| compound | space group | functional | formation energy [eV per atom] |
|---|---|---|---|
| AgAuNi2 | C2/m | PBE | 0.2 |
| AlN3ScY | P3m1 | LDA | -1.9 |